Computed values

compound  symmetry  system  functional  calculated electronic band gap [eV]
Hg4STe3  P-43m  +0.75% biaxial strain in the (001) plane  DFT-HSE06  0.00
AgCu2Ga5  Cm  -  DFT-HSE06  0.00